Simulation summary

amorphous InGaZnO4, Ga atom (bonded to 5 O; 3.47 Å from the defect) at an O vacancy (charge +2; the missing O was bonded to 1 In, 2 Ga and 1 Zn; nearest metals Ga at 2.2 Å, Ga at 2.2 Å, In at 2.3 Å, Zn at 2.7 Å and In at 3.3 Å) by LAK on r²SCAN geometries (remark: such values missed their lab check; a learned potential made the glass; the sign means little, as η is near 1) -> ⁷¹Ga NMR quadrupolar coupling parameter C_Q 9.3 MHz
amorphous InGaZnO_x (In/Ga/Zn molar ratio 2/2/1), Ga atom (bonded to 4 O at 1.82 to 2.00 Å), undefected host, quenched structure no. 5 by LAK on r²SCAN geometries (remark: such values missed their lab check; a learned potential made the glass) -> ⁷¹Ga NMR quadrupolar coupling parameter C_Q 25.4 MHz
amorphous Ga-Zn-O with Ga:Zn = 1:1, Ga atom (bonded to 4 O; 3.28 Å from the defect) at an O vacancy (charge 0; the missing O was bonded to 2 Ga and 1 Zn; nearest metals Ga at 1.4 Å, Zn at 1.8 Å, Ga at 2.1 Å, Ga at 3.3 Å and Zn at 3.3 Å) by LAK on r²SCAN geometries (remark: such values missed their lab check; a learned potential made the glass) -> ⁷¹Ga NMR quadrupolar coupling parameter C_Q -16.2 MHz
amorphous InGaZnO_x (In/Ga/Zn molar ratio 1/3/2), Ga atom (bonded to 4 O at 1.80 to 1.89 Å) (the 3rd highest in coupling of 4 such), undefected host, quenched structure no. 4 by HSE06 on r²SCAN geometries (remark: such values missed their lab check; a learned potential made the glass) -> ⁷¹Ga NMR quadrupolar coupling parameter C_Q -19.2 MHz
amorphous Ga2O3, Ga atom (bonded to 6 O; 3.85 Å from the defect) at an O vacancy (charge 0; the missing O was bonded to 4 Ga; nearest metals Ga at 1.4 Å, Ga at 2.0 Å, Ga at 2.1 Å, Ga at 2.2 Å and Ga at 3.4 Å) by LAK on r²SCAN geometries (remark: such values missed their lab check; a learned potential made the glass) -> ⁷¹Ga NMR quadrupolar coupling parameter C_Q -10.9 MHz
amorphous InGaZnO_x (In/Ga/Zn molar ratio 2/1/2), Ga atom (bonded to 4 O; 3.69 Å from the defect) at an O vacancy (charge +2; the missing O was bonded to 2 In, 1 Ga and 1 Zn; nearest metals Zn at 2.0 Å, Ga at 2.4 Å, In at 2.4 Å, In at 2.4 Å and Zn at 3.2 Å) by HSE06 on r²SCAN geometries (remark: such values missed their lab check; a learned potential made the glass; includes a lasting rearrangement of the glass) -> ⁷¹Ga NMR quadrupolar coupling parameter C_Q 10.7 MHz
amorphous In-Ga-Zn oxide (In:Ga:Zn = 3:1:2), Ga atom (bonded to 4 O; 3.25 Å from the defect) (the lower in coupling of 2 such) at interstitial H (charge -1; as a hydroxyl; nearest metals Zn at 2.2 Å, In at 2.5 Å, In at 2.7 Å, Ga at 3.3 Å and Ga at 3.3 Å) by r²SCAN (remark: such values missed their lab check; a learned potential made the glass; the structure isn't a minimum in HSE06; it may ionize in a larger cell; metals trap two of the electrons, and in HSE06 such forms are almost never as stable as charge +1; includes a lasting rearrangement of the glass) -> ⁷¹Ga NMR quadrupolar coupling parameter C_Q -16.0 MHz, quadrupole asymmetry parameter η 0.49
amorphous Ga-Zn oxide (Ga:Zn = 5:1), Ga atom (with a share of the trapped electrons; neighbours O at 1.88, 1.92 and 1.94 Å; nearest metal Ga at 2.41 Å; 3.23 Å from the defect) at interstitial H (charge -1; as a hydroxyl; nearest metals Ga at 2.3 Å, Ga at 2.4 Å, Ga at 2.4 Å, Ga at 2.9 Å and Ga at 3.0 Å) by r²SCAN (remark: such values missed their lab check; a learned potential made the glass; metals trap two of the electrons, and in HSE06 such forms are almost never as stable as charge +1; the sign means little, as η is near 1) -> ⁷¹Ga NMR quadrupolar coupling parameter C_Q 33.8 MHz, quadrupole asymmetry parameter η 0.94
amorphous InGaZnO_x (In/Ga/Zn molar ratio 1/2/1), Ga atom (bonded to 5 O at 1.88 to 2.12 Å), undefected host, quenched structure no. 1 by LAK on r²SCAN geometries (remark: such values missed their lab check; a learned potential made the glass) -> ⁷¹Ga NMR quadrupolar coupling parameter C_Q 12.6 MHz
amorphous InGaZnO_x (In/Ga/Zn molar ratio 1/1/2), Ga atom (neighbours O at 1.85, 1.86, 1.87 and 1.90 Å; nearest metal Zn at 2.85 Å; 2.44 Å from the defect) at interstitial H (charge +1; as a hydroxyl; nearest metals Ga at 2.4 Å, Zn at 2.6 Å, Zn at 2.8 Å, Ga at 2.8 Å and In at 3.0 Å) by HSE06 on r²SCAN geometries (remark: such values missed their lab check; a learned potential made the glass) -> ⁷¹Ga NMR quadrupolar coupling parameter C_Q -19.1 MHz, quadrupole asymmetry parameter η 0.65